Within r2SCAN meta-GGA, HfTi₂Ni₂Pd₂As₄ (Pm) is found to have a N_5d(EF) of Hf in states/(eV·Hf atom) of 0.15, a N_3d(EF) of Ti in states/(eV·Ti atom) of 0.35, a N_3d(EF) of Ni in states/(eV·Ni atom) of 0.15, a N_4d(EF) of Pd in states/(eV·Pd atom) of 0.060, a N_4s(EF) of As in states/(eV·As atom) of 0.004 and a N_4p(EF) of As in states/(eV·As atom) of 0.059.
Li4TaO5 (I4/m) was studied in r2SCAN meta-GGA, where its N_5d(EF) of Ta in states/(eV·Ta atom) equals 0.007 and its N_2p(EF) of O in states/(eV·O atom) equals 0.41.
Sc₂Fe₃Ir (P6₃/mmc) was studied in r2SCAN meta-GGA, where its N_3d(EF) of Sc in states/(eV·Sc atom) equals 0.37, its N_3d(EF) of Fe in states/(eV·Fe atom) equals 0.53 and its N_5d(EF) of Ir in states/(eV·Ir atom) equals 0.37.
Within r2SCAN meta-GGA, Zr₅RuSb₃ (P6₃/mcm) is found to have a N_4d(EF) of Zr in states/(eV·Zr atom) of 1.22, a N_4d(EF) of Ru in states/(eV·Ru atom) of 0.90, a N_5s(EF) of Sb in states/(eV·Sb atom) of 0.023 and a N_5p(EF) of Sb in states/(eV·Sb atom) of 0.21.
Pd5BiTe (P4/mmm) was studied in r2SCAN meta-GGA, where its N_4d(EF) of Pd in states/(eV·Pd atom) equals 0.45, its N_6s(EF) of Bi in states/(eV·Bi atom) equals 0.19, its N_6p(EF) of Bi in states/(eV·Bi atom) equals 0.73, its N_5s(EF) of Te in states/(eV·Te atom) equals 0.19 and its N_5p(EF) of Te in states/(eV·Te atom) equals 0.51.
Li₂Cu₂NpTe₄ (C2/m) was studied in r2SCAN+rVV10, where its N_3d(EF) of Cu in states/(eV·Cu atom) equals 0.18, its N_6d(EF) of Np in states/(eV·Np atom) equals 0.12, its N_5f(EF) of Np in states/(eV·Np atom) equals 0.78, its N_5s(EF) of Te in states/(eV·Te atom) equals 0.005 and its N_5p(EF) of Te in states/(eV·Te atom) equals 0.32.
Within r2SCAN meta-GGA, YAu₈Al₂ (C2/m) is found to have a N_4d(EF) of Y in states/(eV·Y atom) of 0.52, a N_5d(EF) of Au in states/(eV·Au atom) of 0.068 and a N_3p(EF) of Al in states/(eV·Al atom) of 0.35.
LaRuSb2 (P4/nmm) was studied in r2SCAN+rVV10, where its N_5d(EF) of La in states/(eV·La atom) equals 0.52, its N_4f(EF) of La in states/(eV·La atom) equals 0.077, its N_4d(EF) of Ru in states/(eV·Ru atom) equals 0.50, its N_5s(EF) of Sb in states/(eV·Sb atom) equals 0.018 and its N_5p(EF) of Sb in states/(eV·Sb atom) equals 0.24.
Within r2SCAN meta-GGA, Pd₃ZnAl₂ (P4/mmm) is found to have a N_4d(EF) of Pd in states/(eV·Pd atom) of 0.22, a N_3d(EF) of Zn in states/(eV·Zn atom) of 0.007 and a N_3p(EF) of Al in states/(eV·Al atom) of 0.32.
Na₂TeCl₅ (Cmcm) was studied in r2SCAN+rVV10, where its N_5s(EF) of Te in states/(eV·Te atom) equals 0.006, its N_5p(EF) of Te in states/(eV·Te atom) equals 0.30 and its N_3p(EF) of Cl in states/(eV·Cl atom) equals 0.037.
YPd6Si4 (P-6m2) was studied in r2SCAN meta-GGA, where its N_4d(EF) of Y in states/(eV·Y atom) equals 0.72, its N_4d(EF) of Pd in states/(eV·Pd atom) equals 0.24 and its N_3p(EF) of Si in states/(eV·Si atom) equals 0.36.
Within r2SCAN meta-GGA, BaNi₂In₃ (Cmcm) is found to have a N_5d(EF) of Ba in states/(eV·Ba atom) of 0.67, a N_3d(EF) of Ni in states/(eV·Ni atom) of 0.75, a N_5s(EF) of In in states/(eV·In atom) of 0.029 and a N_5p(EF) of In in states/(eV·In atom) of 0.41.
Within r2SCAN meta-GGA, LaCu₂Al₂ (I4/mmm) is found to have a N_5d(EF) of La in states/(eV·La atom) of 1.05, a N_4f(EF) of La in states/(eV·La atom) of 0.079, a N_3d(EF) of Cu in states/(eV·Cu atom) of 0.11 and a N_3p(EF) of Al in states/(eV·Al atom) of 0.56.
Nb₆MoCr (I4/mmm) was studied in r2SCAN meta-GGA, where its N_4d(EF) of Nb in states/(eV·Nb atom) equals 0.82, its N_4d(EF) of Mo in states/(eV·Mo atom) equals 0.59 and its N_3d(EF) of Cr in states/(eV·Cr atom) equals 1.23.
Nb₆NiC₄ (Cmcm) was studied in r2SCAN meta-GGA, where its N_4d(EF) of Nb in states/(eV·Nb atom) equals 0.57, its N_3d(EF) of Ni in states/(eV·Ni atom) equals 1.00 and its N_2p(EF) of C in states/(eV·C atom) equals 0.092.
BaPtGe (Pnma) was studied in r2SCAN meta-GGA, where its N_5d(EF) of Ba in states/(eV·Ba atom) equals 0.17, its N_5d(EF) of Pt in states/(eV·Pt atom) equals 0.14, its N_4s(EF) of Ge in states/(eV·Ge atom) equals 0.014 and its N_4p(EF) of Ge in states/(eV·Ge atom) equals 0.30.
LaY6In (P4/mmm) was studied in r2SCAN meta-GGA, where its N_5d(EF) of La in states/(eV·La atom) equals 0.66, its N_4f(EF) of La in states/(eV·La atom) equals 0.080, its N_4d(EF) of Y in states/(eV·Y atom) equals 0.70, its N_5s(EF) of In in states/(eV·In atom) equals 0.008 and its N_5p(EF) of In in states/(eV·In atom) equals 0.18.
La₂AgSi (Amm2) was studied in r2SCAN meta-GGA, where its N_5d(EF) of La in states/(eV·La atom) equals 0.86, its N_4f(EF) of La in states/(eV·La atom) equals 0.070, its N_4d(EF) of Ag in states/(eV·Ag atom) equals 0.051 and its N_3p(EF) of Si in states/(eV·Si atom) equals 0.24.
Within r2SCAN meta-GGA, ScMgRh (I4mm) is found to have a N_3d(EF) of Sc in states/(eV·Sc atom) of 0.31 and a N_4d(EF) of Rh in states/(eV·Rh atom) of 0.11.
Within r2SCAN+rVV10, Sr₄BiP₂ (I4̄2d) is found to have a N_4d(EF) of Sr in states/(eV·Sr atom) of 0.31, a N_6s(EF) of Bi in states/(eV·Bi atom) of 0.007, a N_6p(EF) of Bi in states/(eV·Bi atom) of 1.97 and a N_3p(EF) of P in states/(eV·P atom) of 1.18.
Sr₂AgSi (P2₁/m) was studied in r2SCAN meta-GGA, where its N_4d(EF) of Sr in states/(eV·Sr atom) equals 0.55, its N_4d(EF) of Ag in states/(eV·Ag atom) equals 0.048 and its N_3p(EF) of Si in states/(eV·Si atom) equals 0.75.
Ti4TaPt5 (P4/mmm) was studied in r2SCAN meta-GGA, where its N_3d(EF) of Ti in states/(eV·Ti atom) equals 0.79, its N_5d(EF) of Ta in states/(eV·Ta atom) equals 0.73 and its N_5d(EF) of Pt in states/(eV·Pt atom) equals 0.23.
Ba₂CuAu₃Sb₄ (P4̄m2) was studied in r2SCAN+rVV10, where its N_5d(EF) of Ba in states/(eV·Ba atom) equals 0.21, its N_3d(EF) of Cu in states/(eV·Cu atom) equals 0.14, its N_5d(EF) of Au in states/(eV·Au atom) equals 0.13, its N_5s(EF) of Sb in states/(eV·Sb atom) equals 0.034 and its N_5p(EF) of Sb in states/(eV·Sb atom) equals 0.49.
ScAgZnIn (F4̄3m) was studied in r2SCAN meta-GGA, where its N_3d(EF) of Sc in states/(eV·Sc atom) equals 0.70, its N_4d(EF) of Ag in states/(eV·Ag atom) equals 0.034, its N_3d(EF) of Zn in states/(eV·Zn atom) equals 0.007, its N_5s(EF) of In in states/(eV·In atom) equals 0.017 and its N_5p(EF) of In in states/(eV·In atom) equals 0.19.
Within r2SCAN meta-GGA, Ca₂AgN (R3m) is found to have a N_3d(EF) of Ca in states/(eV·Ca atom) of 0.049, a N_4d(EF) of Ag in states/(eV·Ag atom) of 0.010 and a N_2p(EF) of N in states/(eV·N atom) of 0.019.
NbPdSi (Pnma) was studied in r2SCAN meta-GGA, where its N_4d(EF) of Nb in states/(eV·Nb atom) equals 0.99, its N_4d(EF) of Pd in states/(eV·Pd atom) equals 0.36 and its N_3p(EF) of Si in states/(eV·Si atom) equals 0.22.
Within r2SCAN meta-GGA, Ba₂PtGa (P2₁/m) is found to have a N_5d(EF) of Ba in states/(eV·Ba atom) of 0.79, a N_5d(EF) of Pt in states/(eV·Pt atom) of 0.30, a N_4s(EF) of Ga in states/(eV·Ga atom) of 0.037 and a N_4p(EF) of Ga in states/(eV·Ga atom) of 1.04.
Ti2NiSb (P21/m) was studied in r2SCAN meta-GGA, where its N_3d(EF) of Ti in states/(eV·Ti atom) equals 1.23, its N_3d(EF) of Ni in states/(eV·Ni atom) equals 0.57, its N_5s(EF) of Sb in states/(eV·Sb atom) equals 0.007 and its N_5p(EF) of Sb in states/(eV·Sb atom) equals 0.10.
Within r2SCAN meta-GGA, CaScRh (P4/nmm) is found to have a N_3d(EF) of Ca in states/(eV·Ca atom) of 0.24, a N_3d(EF) of Sc in states/(eV·Sc atom) of 0.44 and a N_4d(EF) of Rh in states/(eV·Rh atom) of 0.21.
C11b Hf₂Cu was studied in r2SCAN meta-GGA, where its N_5d(EF) of Hf in states/(eV·Hf atom) equals 0.39 and its N_3d(EF) of Cu in states/(eV·Cu atom) equals 0.058.
Within r2SCAN meta-GGA, LaYZnIn (F4̄3m) is found to have a N_5d(EF) of La in states/(eV·La atom) of 1.22, a N_4f(EF) of La in states/(eV·La atom) of 0.10, a N_4d(EF) of Y in states/(eV·Y atom) of 1.31, a N_3d(EF) of Zn in states/(eV·Zn atom) of 0.012, a N_5s(EF) of In in states/(eV·In atom) of 0.030 and a N_5p(EF) of In in states/(eV·In atom) of 0.15.
G-phase Mg₆Ni₁₆Si₇ was studied in r2SCAN meta-GGA, where its N_3d(EF) of Ni in states/(eV·Ni atom) equals 0.70 and its N_3p(EF) of Si in states/(eV·Si atom) equals 0.43.